chalcopyrite cadmium silicon arsenide was studied in PBEsol, where its average volume per atom equals 23.8 Å3/atom.